Formula & Symmetry & Case & Theory & Remark & Result \\
\hline
vapor-phase ligand metathesis of Sn(CH$_3$)$_4$ with BH$_3$ giving SnH(CH$_3$)$_3$ and BH$_2$CH$_3$ & - & - & PBE0-D3(BJ)//ωB97X-D3(BJ) & not checked against measurements & heat of reaction ΔH at 298 K -35.0 kJ mol⁻¹ \\
the first intermediate in the aqueous oxidation of the Si-Si bond of Si(OH)3-SiH2CH3 (a cluster model of carbon-doped silicon) by peracetic acid & - & 3 further explicit waters, etchant at 1 mol/L, multistep oxidation; at this point: adduct & ωB97M-V/SMD//B3LYP-D4 & - & Si–Si(leaving group) Wiberg bond index 0.82; q$_{IAO}$(central Si) 1.50 e; partial charge on the leaving silicon from intrinsic atomic orbital analysis 0.52 e \\
rutile SnO2 & P42/mnm & Au on Sn's site, in its lowest form at each charge & r2SCAN & the spin is unsure; one charge would lose its carrier to a band; not checked against measurements & acceptor ionization energy (0/-1) 1.83 eV; pressure coefficient of ε(0/-1) − E$_V$ 36 meV/GPa; pressure coefficient of the depth of the (0/-1) charge transition level below the conduction band edge 18 meV/GPa \\
β-ZrF$_4$(100) bearing one additional ZrF$_4$ unit & - & reaction Zr(NH2)4* → Zr(NH2)4(g) at the added Zr atom (originally bonded to 6 F), 1.54 nm² cell & RPBE//r2SCAN+rVV10 & not checked against measurements; a state may be metastable & E$_{des}$ of the etch product 0.94 eV \\
gas-phase ligand exchange Ru(CH3)Cp(CO)2 + Zn(C2H5)2 → Ru(C2H5)Cp(CO)2 + Zn(C2H5)(CH3) & - & - & ωB97X-D3(BJ) & - & Ru-C distance (new bond, first product) 2.13 Å; BO_Mayer(Ru–C) of the new bond in product 1 0.91; first product's Hirshfeld charge on ruthenium 0.33 e; r_Zn–C (new bond in product 2) 1.94 Å; MBO of the newly formed Zn–C bond in product 2 1.01; Hirshfeld charge on Zn in the second product 0.48 e \\
clean Si(100)-p(2×2) with buckled dimers & - & surface Si atom (bonded to 3 Si, and to Mo of the adsorbate; 0.2 Å below the adsorbate-free surface's top heavy atom; one of 2 alike) beside reacted MoCl5 (split into Cl3Mo (on Si) and 2 × Cl (on Si)), coverage 0.85 per nm² & PBEsol ΔSCF on r2SCAN+rVV10 geometries & its lab check passed, but had no case like this; other products may be lower & BE(Si 2p3/2) relative to E$_{vac}$ of the surface prior to adsorption (single-line experimental calibration) 104.09 eV; Si 2p3/2 core-level shift with respect to the substrate line -0.25 eV \\
dissociation of adsorbed H$_2$O$_2$ into adsorbed OOH and H on CH$_2$CHCH$_2$-precovered Ir(111) (2.9 CH$_2$CHCH$_2$ per nm²) & - & 1.03 nm² cell & harmonic transition-state theory on RPBE//rev-vdW-DF2 & - & log10(k$_f$/s⁻¹) at 200 °C 3.1; log10(k$_f$/s⁻¹) at 300 °C 4.7; log10(k$_f$/s⁻¹) at 400 °C 5.7 \\
hexagonal GaN & P6$_3$mc, #186 & Ga-site Fe at a full basal ⟨a⟩ screw dislocation, Burgers vector 1/3⟨11-20⟩, line along ⟨11-20⟩, core structure: shuffle set, in the middle of a six-membered ring, one defect per 12.7 Å of line & r2SCAN & - & nearest-neighbor distance of Fe at the dislocation core, charge state 0 1.91 Å; q_Löwdin(Fe) at the dislocation core, defect charge q = 0 1.54 e; Hirshfeld moment on the Fe atom at the dislocation core (q = 0) 3.86 Bohr magnetons; distance r from the core center, most stable site, charge state 0 1.9 Å; percentage excess in Voronoi volume, in the pristine core, at its preferred site in charge state 0 2.1 % \\
amorphous In-Ga-Zn oxide (In:Ga:Zn = 2:1:1) & - & O atom (bonded to 1 In, 1 Ga and 1 Zn; 3.23 Å from the defect) at interstitial H (charge -1; as a hydroxyl; nearest metals In at 2.4 Å, Ga at 2.5 Å, In at 2.8 Å, In at 2.8 Å and In at 3.2 Å) & r2SCAN & not checked against measurements; a learned potential made the glass; it may ionize in a larger cell; metals trap two of the electrons, and in HSE06 such forms are almost never as stable as charge +1; includes a lasting rearrangement of the glass; without the cell's charged background, about 0.2 eV higher per unit of positive charge; with the core hole its sign may differ & O 1s binding energy shift in the initial-state approximation, relative to the O mean in the pristine film -0.36 eV; defect-induced initial-state shift in the O 1s binding energy of the same atom -0.14 eV \\
solid Na(C10H20O5)(hfac) (C10H20O5 has SMILES C1COCCOCCOCCOCCO1) & - & molecular crystal, space group P-1, 2 formula units per primitive cell, an ordered model of a disordered crystal & rev-vdW-DF2 & - & average Na–O bond length 2.471 Å; min. intermol. H-H dist. 2.08 Å; closest approach of fluorine and hydrogen atoms in different molecules 2.42 Å; closest approach of oxygen and hydrogen atoms in different molecules 2.51 Å; closest approach of sodium and fluorine atoms in different molecules 3.54 Å \\
SiH$_3$N(CH$_3$)$_2$ adsorbed on the Si-terminated Mo$_3$Si(110) surface pre-covered by 14.8 F nm⁻² & - & 1.35 nm² cell & r2SCAN+rVV10//rev-vdW-DF2 & the same calculation in rev-vdW-DF2 missed its lab check on clean surfaces; the surface itself rearranges; the layer rearranges into a lower form than its reference; an adsorbed state may be short-lived; it may split as it lands; may include a further rebuilding of the surface; it binds differently on the clean surface & E$_{ads}$ − E$_{ads}$(clean surface), positive if weaker 1.79 eV \\
InGaZnO$_4$ in a low-density amorphous state at 5.53 g/cm³ & - & In atom (bonded to 4 O; to 5 O without the defect; 2.51 Å from the defect) at an O vacancy with one H 2.5 Å away (charge -1; as H on metal; the missing O was bonded to 4 In; the metals nearest to the vacant site are In at 1.9 Å, In at 2.0 Å, In at 2.5 Å, In at 2.7 Å and Ga at 3.6 Å) & LAK on r2SCAN geometries & such values missed their lab check, which had only other elements; a learned potential made the glass; metals trap two of the electrons, and in HSE06 such forms are almost never as stable as charge +1; includes a lasting rearrangement of the glass & ¹¹⁵In quadrupolar coupling constant C_Q 269 MHz \\
hexagonal Ru & P6$_3$/mmc, #194 & random distribution of Pt on the Ru sublattice, 12.0 per 100 lattice sites, atoms at rest, averaged over directions & r2SCAN + Kubo-Greenwood on PBEsol geometries & - & ρ$_{res}$ 15.9 uOhm cm; ratio of residual resistivity ρ$_0$ to defect content 1.3 μΩ cm per % of sites \\
monoclinic ZrO$_2$ & - & Ru atom occupying a Zr lattice site, charge +2, spin 1, about C1 symmetry, nucleus: O with 1 Ru at 2.03 Å and 3 Zr at 2.23 to 2.40 Å, 2.03 Å from the atom with the most spin & PBEsol on HSE06 geometries & the ground state is unsure & isotropic ¹⁷O HFCC -3.82 MHz; ¹⁷O anisotropic hfi parameter (A∥ − a)/2 4.77 MHz; ¹⁷O quadrupole coupling constant -5.15 MHz; N↑ − N↓ in the atom's Voronoi cell 0.102 electrons \\
rock-salt MgO & - & Bi atom occupying a Mg lattice site, charge +3, no free-carrier scattering, 1e20 defects/cm³ & HSE06 (partly with r2SCAN force constants) + T-matrix and Boltzmann transport & the same calculation in r2SCAN missed its lab check on dopants that give free carriers; the defect's scattering is probably a little low & decrease in the lattice contribution to the thermal conductivity at 300 K 41 %; extra thermal resistivity at T = 300 K 12 m K/kW \\
clean rutile TiO$_2$ (110) surface & - & ordered monolayer of the sulfonic acid C10H5F17O3S (R-SO3H → RSO3* + H*, R = 1H,1H,2H,2H-perfluorodecyl, H* on a surface anion), 2.09 molecules per nm², 2 per cell & r2SCAN+rVV10 on rev-vdW-DF2 geometries & this kind of calculation missed its lab check; sensitive to the slab's thickness; such changes were mostly too negative & work function change upon coating (vacuum level shift, no band bending) -0.07 eV \\
alpha-cristobalite SiO$_2$ (101) surface, single silanol coverage 4.9 /nm² & - & reaction O-Mn(EtCp)* + N2H4 → O-Mn(NHNH2)* + EtCpH (co-reactant's ligand exchange; following O-H* + Mn(EtCp)2 → O-Mn(EtCp)* + EtCpH; the grafted Mn is bonded to one O and one OH of the surface), 1.63 nm² cell & ωB97M-V//r2SCAN+rVV10 & r2SCAN+rVV10 missed its lab check on barriers & surface reaction barrier from the adsorbed reactant, E$_{act}$ 1.29 eV; E$_{TS}$ relative to separated reactants 0.37 eV; reverse barrier height with respect to the products in their adsorbed state 0.40 eV; max(E$_j$ − E$_i$) over all states i and later states j of the reaction path, including the desorbed state 1.88 eV \\
HfSiO4 & I41/amd & Pb on Si's site & DD-RSH-CAM & this charge state isn't settled & Pb–O nearest-neighbour bond length for charge +4 1.94 Å; displacement of Pb from the lattice site in charge state +4 1.62 Å; Pb–O nearest-neighbour bond length for charge +3 1.91 Å; displacement of Pb from the lattice site in charge state +3 1.36 Å; Pb–O nearest-neighbour bond length for charge 0 1.92 Å; displacement of Pb from the lattice site in charge state 0 0.12 Å \\
amorphous oxide with a metal composition of In:Ga:Zn = 5:1:6 & - & Zn atom (neighbours O at 1.95, 1.97 and 2.04 Å; H at 1.61 Å; nearest metal Zn at 2.80 Å; 1.61 Å from the defect) at an O vacancy holding two H (charge 0; as two H on metals; the missing O was bonded to 1 In and 2 Zn; nearest metals Zn at 1.9 Å, In at 2.1 Å, Zn at 2.1 Å, Zn at 2.8 Å and Zn at 3.0 Å) & r2SCAN ΔSCF & not checked against measurements; a learned potential made the glass; includes a lasting rearrangement of the glass & ΔBE(Zn 2p) relative to the Zn mean in the defect-free film 0.16 eV \\
Al$_2$O$_3$/GaN(0001) stack & - & Ga atom (bonded to 1 O at 1.91 Å, 2 N at 1.92 to 1.93 Å and 1 F at 1.95 Å; bonded to the added F; 0.6 Å into the GaN from the interface at the Ga face (0001) of GaN) at an N vacancy with added F (charge 0; 0.4 Å into the GaN from the interface at the Ga face (0001) of GaN) in a stack & HSE06 ΔSCF & atoms' shifts narrowly missed their lab check; one small model of the interface; the glass has partly ordered & Ga 2p core-level shift (CLS) referenced to the same atom in the defect-free cell 0.70 eV \\
gaseous BCl2(OMe) & - & name: dichloro(methoxy)borane & binary-encounter-Bethe (BEB) theory on Hartree-Fock orbitals with an ωB97M-V threshold & this method missed its lab check & peak value of the total electron ionisation cross-section Q$_{ion}$ 11.4 Å² \\
beta-Ga2O3 & C2/m & Ir on Ga's site, octahedral Ga site, neutral, 1e20 defects/cm³, axes b < c < a & HSE06 (partly with r2SCAN force constants) + T-matrix and Boltzmann transport & the same calculation in r2SCAN missed its lab check & lattice thermal conductivity κ$_{lat}$ in the [100] direction at 300 K 11.3 W/mK; κ$_{ph}$ (∥ b, T = 300 K) 18.1 W/mK; κ$_{ph}$ (⊥ ab, T = 300 K) 15.1 W/mK \\
aqueous conversion of [ReO3(C6H5O2)(H2O)] (distorted octahedral, singlet, ligand bound by 1 phenolic O and 1 phenolic OH, protonated at coordinated phenolic O) to [ReO3(C6H5O2)] (trigonal bipyramidal, singlet, ligand bound by 1 phenolic O and 1 phenolic OH, protonated at coordinated phenolic O) & - & balanced by liquid water; ligand, in any protonation state: catecholate & LC-ωPBE-D3(BJ)/SMD//B3LYP-D4 with no outer waters & not checked against measurements & standard Gibbs free energy change at 25 °C -8.2 kJ mol⁻¹ \\
reaction AlCl3* → AlCl2* + Cl* on Al-terminated RuAl(100) precovered with 2.5 acac per nm² & - & 1.61 nm² cell, acac: acetylacetonate & optB88-vdW//rev-vdW-DF2 & the same calculation in rev-vdW-DF2 missed its lab check on clean surfaces' barriers; the saddle has no imaginary mode on a rigid slab & transition-state energy relative to the adsorbed reactant 0.79 eV \\